[HSE06 band edges on the r2SCAN+rVV10 line-up] shorted MIM capacitor with Pt(110) electrodes and a tetragonal (P42/nmc) Hf0.5Zr0.5O2(100) dielectric, 8 cation planes thick, ordered alloy, clamped to the polar phase's lattice, pseudocubic indices, fourfold axis in the plane along the polar phase's long axis, fcc Pt strained to fit the film, abrupt single-domain model (remark: this method missed its lab check; the electrode is strained by up to 5.7%; an electrode reconstructed): two-interface average electron barrier Φe = 2.63 eV, valence band offset to the electrode Fermi level, averaged over both interfaces = 3.26 eV
[RPBE//r2SCAN+rVV10] Si(100)-(2×1), with one H on each dimer atom, reaction Si-H* + Cu(hfac)(vtms) → Si-Cu(vtms)* + Hhfac (ligand exchange on a hydrogen-ended surface; vtms = vinyltrimethylsilane), 1.18 nm² cell (remark: not checked against measurements): overall Ea (max. rise from any state to a later state, incl. desorption) = 1.92 eV
[RPBE//rev-vdW-DF2] C6H6 adsorbed on CsCl-type RuSi(110), Ru/Si termination, Si precoverage 14.4 nm⁻², periodic surface cell of 0.97 square nanometres (remark: the same calculation in rev-vdW-DF2 missed its lab check on clean surfaces): adsorption energy E_ads (negative = bound) = 0.26 eV
[hybrid DFT (HSE06)] zinc-blende GaP (space group F-43m), Ru on Ga's site, charge -1, spin 1, about C3v symmetry, nucleus: P with 4 Ga at 2.36 to 2.38 Å, 5.98 Å from the atom with the most spin, mean of 3 alike (remark: the ground state is unsure): Voronoi atomic spin population ρ = 0.007 electrons, s-projected spin magnetization within the atom's PAW sphere = 0.001 electrons, p-orbital spin population in the atom's PAW sphere = 0.003 electrons
[hybrid DFT (HSE06)] tetragonal PbTiO3 (space group P4mm), Sc on Pb's site (remark: a further charge may be stable; this method missed its lab check): highest stable charge state = 1 e, lower limit of the stable charge states = 0.00 e
[optB88-vdW//rev-vdW-DF2] reaction HfCpNCl* → HfNCl* + (Cp)* on Hf/N-terminated HfN(100) (remark: this method puts whole depositions too far uphill): reaction energy E_rxn, non-interacting separate adsorbates = 0.41 eV
[DFT (PBEsol)] Si in bcc Ta at the Σ = 3 symmetric tilt boundary, GB plane (111), rotation axis [1-10], one impurity atom per 0.76 nm² (remark: only its sign in r2SCAN was checked against measurements): Rice-Wang ΔW_sep per solute, most favorable free-surface site on either side of the fracture (< 0 embrittling) = 0.16 eV
[HSE06 on r2SCAN geometries] low-density amorphous InGaZnO4 (4.75 g/cm³), O atom (of those within 4 Å) whose 1s level changes most at an O vacancy holding one H (charge +1) (remark: such values missed their lab check; a learned potential made the glass; some sites include a lasting rearrangement of the glass): ¹⁷O C_Q magnitude (mean of 24 sites) = 4.23 MHz, ¹⁷O C_Q magnitude (min of 24 sites) = 1.82 MHz, highest absolute value of C_Q(¹⁷O) across 24 sites = 6.10 MHz, ¹⁷O C_Q magnitude std. dev. (1σ, 24 sites) = 1.48 MHz
[r2SCAN-D4/SMD//B3LYP-D4] In(OH)2(H2O)–AsH2 + H3O⁺(aq) (In–As acid hydrolysis, InAs cluster model), with 2 extra water molecules treated explicitly, 1 mol L⁻¹ etchant, via hydrolysis (remark: this method missed its lab check; the change with temperature is unreliable; the metal has fewer neighbors than in many solids, so may react far more easily than its film; the metal may hold too few waters; ωB97M-V's barriers on metals are below measured ones): per-bond log10 TST rate (rate in s⁻¹) for 1 M etchant at T = 80 °C = -0.7, per-bond log10 TST rate (rate in s⁻¹) for 1 M etchant at T = 160 °C = 1.6
[r2SCAN+rVV10] Al0.75Sc0.25N with dual cation substitution by Mg (8.33%) and Hf (8.33%) in the layered-hexagonal (h-BN-type) phase, layers held planar, zero external stress, random alloy modelled by one Al28Sc12Hf4Mg4N48 SQS (remark: not checked against measurements): energy relative to the wurtzite phase = 47.2 meV per formula unit
[DFT (r2SCAN)] wurtzite GaN with Ca on 12.5% of the cation sites and Ge on 12.5% of the cation sites, stress-free, one quasi-random Ga36Ca6Ge6N48 cell (remark: the same calculation in r2SCAN+rVV10 missed its lab check): basal-plane high-frequency permittivity ε∞,11, 3 ∥ c = 5.58, εzz^∞ (z ∥ c) = 5.68
[ωB97X-V] pre-reaction complex of the gas-phase oxidative addition Ni(CO)3 + PH3 → NiH(PH2)(CO)3, in the singlet electronic state: P-H internuclear distance for the bond broken in going from reactants to products = 1.41 Å, MBO of the P–H bond that breaks in the reaction = 0.95, distance between the Ni and P atoms that become bonded in the reaction = 2.21 Å, MBO of the Ni–P bond that forms in the reaction = 0.70, distance between the Ni and H atoms that become bonded in the reaction = 3.17 Å, MBO of the Ni–H bond that forms in the reaction = 0.00
[RPBE] interfacial diffusion of Y at the Rh(111)/α-Al2O3(0001) coincidence interface with Al termination, 3:1 surface unit cells, twist angle 30°, in-plane strain in Al2O3 of -2.2% and -2.2% (remark: the same calculation in r2SCAN missed its lab check; an idealized interface; the cell's two interfaces act on each other across the thin layer): energy barrier for migration along [-101] of the pair formed by Y on a Rh site and a Rh vacancy = 2.03 eV, energy barrier for migration along [1-21] of the pair formed by Y on a Rh site and a Rh vacancy = 2.03 eV
[r2SCAN on r2SCAN+rVV10 geometries] porous organosilicate glass (SiCOH) with two methyl groups to three Si (modelled as Si27C18O45H54), reaction Si-O + H2S → Si-SH + H-O of one molecule with one Si-O bond, at one 1.63 Å bond picked for a low transition state, with the attacked Si bonded to 3 O and 1 C, and the leaving O to 2 Si at an angle of 144° to the bond (remark: barely checked against measurements; the glass is a bond-switching model; probably about 0.2 eV too low, to judge by coupled cluster on molecules): ETS (vs. free gas + empty glass) = 1.67 eV, activation energy Ea from the lowest-energy pre-reaction state at the bond = 1.68 eV
[r2SCAN molecular dynamics] single layer of WS2, one impact of a neutral 25 eV Ar atom, along the surface normal, aim point offset 0.1 Å from the uppermost W atom, line of flight 1.77 Å from a top-layer S and 1.80 Å from a second top-layer S, substrate at 0 K, depths positive below the host's highest atom, negative above (remark: one trajectory, not a mean): depth of the incident particle at 48.3 fs = -0.38 Å, depth of the incident particle at 63.7 fs = -1.04 Å, depth of the incident particle at 76.7 fs = -1.70 Å, depth of the incident particle at 88.8 fs = -2.35 Å, depth of the incident particle at 100.4 fs = -3.00 Å, depth of the incident particle at 111.8 fs = -3.65 Å
[r2SCAN+rVV10] bare (100)-oriented MgO substrate, etch step SOCl2(g) → Cl (on 1 Mg) + SOCl (on 2 Mg and 1 O), with the surface's Mg-O parted (SOCl2 breaking its S-Cl bond), lateral cell size: 1.41 nm² (remark: not checked against measurements): energy of adsorption before reaction (negative = favourable) = -0.79 eV, reaction energy ΔEr (product relative to isolated reactants) = -1.47 eV
[TASK on r2SCAN+rVV10 geometries] (0001)-oriented wurtzite-type AlN between Ru(0001) electrodes at zero bias, 8 cation planes thick, hcp Ru strained to fit the film, abrupt single-domain model, with 1/3 N added for each outermost cation at its top interface, polarized away from the top interface (remark: not checked against measurements; sensitive to the k-mesh in the reference capacitor): change in electron barrier height at the top interface relative to the stoichiometric interface = -0.59 eV
[r2SCAN+rVV10] S on Se's site beside a vacancy of Se in the same plane in free-standing monolayer 2H-WSe2 (remark: not checked against measurements): E_form (neutral) w.r.t. α-S and solid Se = 2.45 eV
[a mean-field microkinetic model on optB88-vdW//rev-vdW-DF2 (worse than guessing on published processes)] thermal ALD of TiSi on Si-terminated TiSi(210) (axes b < c < a) from TiCpCl3, then SiH3CH3, doses: 10 Pa for 2 s then 100 Pa for 10 s, with 5 s purges (remark: this model missed its lab check; the model has no sink for the precursor's carbon, so any that stays limits growth; some by-products' volatility is assumed; no growth of TiSi, with solid SiC favoured; that may be false, as this functional puts deposition too far uphill): net GPC (Si, 200 °C) = 0.00 atoms/nm², net GPC (Ti, 200 °C) = 0.00 atoms/nm², net GPC (Si, 400 °C) = 0.021 atoms/nm², net GPC (Ti, 400 °C) = 0.011 atoms/nm²
[TASK on r2SCAN+rVV10 geometries] wurtzite-type Al0.67Sc0.33N(0001) capacitor with Ti-terminated TiN(111) electrodes at zero bias, 8 cation planes thick, ordered alloy with zigzag chains of the minority cation, rock-salt TiN strained to the film, abrupt single-domain model, Ta replacing the metal in the electrode's first plane at the top interface, P pointing away from the top interface (remark: not checked against measurements; the electrode is strained by up to 5.6%; an electrode reconstructed): ΔΦBn at the top interface vs. the unmodified interface = 0.01 eV
[hybrid DFT (HSE06)] 4H-silicon carbide, Ca-on-Si substitution, 4H, k site of the Si sublattice, charge state -1 with S = 1/2, near-Cs symmetry: net spin magnetization summed over all C sites = 0.91 electrons, net spin magnetization summed over all Ca sites = 0.07 electrons, net spin magnetization summed over all Si sites = 0.03 electrons
[r2SCAN with HSE06 band edges] Aurivillius-phase strontium bismuth tantalate (space group Cmc21, #36), Cd-on-Sr substitution, growth conditions chosen to minimise the dopant's formation energy, chemical potentials of -1.42 eV (Cd) and -6.05 eV (Sr) referenced to the elements (remark: not checked against measurements): formation energy at the VBM for charge state 0 = 0.34 eV, formation energy for EF in the middle of the band gap = 0.34 eV
[ωB97M-V/SMD//B3LYP-D4] the aqueous cleavage of the Si-O bond of SiF3-OSiH3 (a cluster model of SiO2) by water, 1 further explicit water, in pure water, associative path (remark: this method missed its lab check): reactant complex (RC) electronic energy relative to infinitely separated reactants = -20.1 kJ/mol, electronic energy of intermediate 1 (adduct) referenced to the infinitely separated reactants = -34.7 kJ/mol, Eel(TS2, 2 H transfers) − Eel(separated reactants) = 0.0 kJ/mol, electronic energy of the second intermediate (adduct) relative to the isolated reactants = -21.4 kJ/mol, electronic energy of the silicon–oxygen bond cleavage transition state (TS3) referenced to the infinitely separated reactants = -12.1 kJ/mol, product complex (PC) electronic energy relative to infinitely separated reactants = -16.4 kJ/mol
[hybrid DFT (HSE06)] near-interfacial germanium vacancy in a SiO2/Si0.75Ge0.25 heterostructure ((110) orientation, Si0.75Ge0.25 strained to match Si), Si0.75Ge0.25 side of interface 2, depth 4.6 Å, 4 Si first neighbours (remark: one site in one model; a nearby site is lower; a lower state of another sort isn't counted; includes a wider rearrangement of the stack; the carrier is trapped on other atoms nearby; its rebonding leaves an atom further out short of a bond; this method missed its lab check): effective correlation energy U_eff at charge state -1 = -2.94 eV
[rev-vdW-DF2] interstitial S in the subsurface of Al/Co-terminated CoAl(110), areal sulfur concentration 1.5 nm⁻², lowest-energy configuration with the atom 2.15–4.3 Å below the surface (remark: magnetic, but relaxed without spin; metastable, as a structure with a displaced host atom lies lower): wavenumber ν̃ of the lowest of three localised sulfur vibrations in a static lattice = 242 cm-1, S local vibrational mode (LVM) frequency, middle of three, host frozen = 336 cm-1, largest of the three sulfur vibration frequencies in the rigid-lattice approximation = 484 cm-1
[LDA on r2SCAN+rVV10 geometries] (0001)-oriented wurtzite-type Al0.67Sc0.33N between Ru(0001) electrodes at zero bias, 8 cation planes thick, ordered alloy with zigzag chains of the rarer cation, hcp Ru strained to fit the film, abrupt single-domain model, with 2/3 N added for each outermost cation at its top interface, polarized away from the top interface (remark: not checked against measurements): electric field in the film perpendicular to the interfaces (positive in the polarisation direction) = -4.2 MV/cm
[ωB97X-D3(BJ)] product complex of the gas-phase protolysis Ru(CH3)Cp(CO)2 + CH3OH → Ru(CH3O)(CH3)(CO)2 + CpH, in the singlet electronic state: Ru-C internuclear distance for the bond broken in going from reactants to products = 2.49 Å, MBO of the Ru–C bond that breaks in the reaction = 0.61, H-O internuclear distance for the bond broken in going from reactants to products = 4.68 Å, MBO of the H–O bond that breaks in the reaction = 0.00, distance between the Ru and O atoms that become bonded in the reaction = 1.93 Å, MBO of the Ru–O bond that forms in the reaction = 0.61
[HSE06 on r2SCAN+rVV10 geometries] polar Pca2₁ phase of ZrO2 with 6.25 cat.% Er and compensating vacancies on 1.56% of O sites, film orientation (001), biaxial strain 0%, one Zr30Er2O63 SQS, switching path: uniform, via tetragonal (remark: not checked against measurements): ferroelectric switching energy barrier = 31.5 meV per formula unit
[dielectric-dependent range-separated hybrid r2SCAN] substitutional Cl on one Se site with an adjacent Se vacancy on the opposite side of free-standing monolayer 2H-MoSe2 (remark: such values missed their lab check): transition level ε(+/0) measured from the VBM = 0.86 eV, transition level ε(+/0) measured down from the CBM = 1.57 eV, (+1/0) charge transition level relative to the vacuum level = -5.12 eV, transition level ε(0/-) measured from the VBM = 1.84 eV, transition level ε(0/-) measured down from the CBM = 0.60 eV, (0/-1) charge transition level relative to the vacuum level = -4.15 eV
[harmonic transition-state theory on rev-vdW-DF2] reaction Rh(acac)(cod)* → Rh(cyclo[CH2CH2CHCHCH2CHCHCH])(acac)* + H* on Rh(211) precovered with 7.9 NH per nm², 1.78 nm² cell, acac: acetylacetonate, cod: 1,5-cyclooctadiene (remark: this method missed its lab check on clean surfaces' barriers; the surface itself rearranges; any barrier to entering the layer is left out; may be too fast, as any rise to the separated fragments isn't counted): log10 of the reactive sticking coefficient at 300 °C, neglecting site blocking by the layer = -5.6
[r2SCAN+rVV10//rev-vdW-DF2] splitting of surface-bound CH2C into adsorbed CHC and one hydrogen adatom on the aluminum-terminated (110) face of Al3Ti precovered with 10.7 carbon atoms per square nanometer, periodic surface cell of 1.4 square nanometres (remark: not checked against measurements; the surface itself rearranges; the layer rearranges into a lower form than its reference; the layer rearranges into a higher form than its reference, and a lower one may exist; the layer has a lower arrangement that the search missed; may include a further rebuilding of the surface): reaction energy E_rxn, non-interacting separate adsorbates = -0.32 eV
[r2SCAN+rVV10] antipolar o-Hf0.5Zr0.5O2 (Pbca) with 6.25% Ca cation substitution compensated by 3.12% vacancies on the O sublattice, Hf15Zr15Ca2O62 SQS supercell, one configuration, matched to the polar phase's (001) plane at +2% biaxial strain, own lowest-energy orientation: ECN of O = 3.4, mean O bond length = 2.147 Å